DFT results

compound	symmetry	method	result
Ca2 O8 Ru3	C2/m, no. 12	MACE-MPA-0 (machine-learned potential)	arithmetic mean of the Voigt and Reuss shear moduli 35.69 GPa; E_Hill 97.09 GPa; ν_VRH 0.360; polycrystalline longitudinal sound velocity 5.660 km s⁻¹; shear sound speed (polycrystalline) 2.646 km s⁻¹; θD from elastic constants 379.0 K
In1 Ni1 O6 Sc2	R3, no. 146	CHGNet 0.3.0 (machine-learned potential)	arithmetic mean of the Voigt and Reuss shear moduli 46.58 GPa; E_Hill 121.0 GPa; elastic constant C11 176.1 GPa; elastic constant C12 82.52 GPa; elastic constant C13 64.59 GPa; elastic constant C33 138.3 GPa
MnCoPt6Ni6	Cm	MACE-MPA-0 (machine-learned potential)	arithmetic mean of the Voigt and Reuss shear moduli 82.91 GPa; E_Hill 220.2 GPa; ν_VRH 0.328; polycrystalline longitudinal sound velocity 4.743 km s⁻¹; shear sound speed (polycrystalline) 2.399 km s⁻¹; θD from elastic constants 336.5 K
Cu1 Ge2 In1 O6	R3, no. 146	MACE-MPA-0 (machine-learned potential)	arithmetic mean of the Voigt and Reuss shear moduli 56.62 GPa; E_Hill 148.9 GPa; elastic constant C11 285.5 GPa; elastic constant C12 129.0 GPa; elastic constant C13 71.93 GPa; elastic constant C33 162.8 GPa
Au4 Ca5 Pd1	P4/mmm, no. 123	PET-OMAD-S (machine-learned potential)	arithmetic mean of the Voigt and Reuss shear moduli 23.37 GPa; E_Hill 61.52 GPa; elastic constant C11 79.59 GPa; elastic constant C12 44.08 GPa; elastic constant C13 43.86 GPa; elastic constant C33 78.90 GPa
FeCo9Ni2	P3m1	EAM (force field)	arithmetic mean of the Voigt and Reuss shear moduli 63.75 GPa; E_Hill 170.7 GPa; elastic constant C11 261.2 GPa; elastic constant C12 155.5 GPa; elastic constant C13 107.2 GPa; elastic constant C33 328.6 GPa
Ag1 Br3 Cl1 Ga1	P1, no. 1	DFT-r2SCAN	arithmetic mean of the Voigt and Reuss shear moduli 3.45 GPa; E_Hill 9.08 GPa; ν_VRH 0.314; polycrystalline longitudinal sound velocity 1.809 km s⁻¹; shear sound speed (polycrystalline) 0.942 km s⁻¹
Ag4 Sn1 Sr1	F-43m, no. 216	DFT-PBEsol	arithmetic mean of the Voigt and Reuss shear moduli 33.05 GPa; E_Hill 86.70 GPa; elastic constant C11 110.0 GPa; elastic constant C12 59.99 GPa; elastic constant C44 39.84 GPa; ν_VRH 0.311
ScTi2Mn3	P4/mmm	SevenNet-l3i5 (machine-learned potential)	arithmetic mean of the Voigt and Reuss shear moduli 16.80 GPa; E_Hill 48.23 GPa; elastic constant C11 214.5 GPa; elastic constant C12 105.5 GPa; elastic constant C13 91.43 GPa; elastic constant C33 144.9 GPa
Cu5 Ta4	I4/mmm, no. 139	PET-OMat-S (machine-learned potential)	arithmetic mean of the Voigt and Reuss shear moduli 45.11 GPa; E_Hill 123.3 GPa; elastic constant C11 185.4 GPa; elastic constant C12 115.9 GPa; elastic constant C13 155.4 GPa; elastic constant C33 203.2 GPa
Ga2 Mg3 Pt3	Immm, no. 71	PET-OMat-S (machine-learned potential)	arithmetic mean of the Voigt and Reuss shear moduli 45.89 GPa; E_Hill 119.2 GPa; ν_VRH 0.299; polycrystalline longitudinal sound velocity 3.944 km s⁻¹; shear sound speed (polycrystalline) 2.112 km s⁻¹; θD from elastic constants 278.1 K
Al2 As7 Ga4 In1	R3m, no. 160	SevenNet-0 (machine-learned potential)	arithmetic mean of the Voigt and Reuss shear moduli 25.14 GPa; E_Hill 65.78 GPa; elastic constant C11 95.12 GPa; elastic constant C12 40.51 GPa; elastic constant C13 35.27 GPa; elastic constant C33 101.7 GPa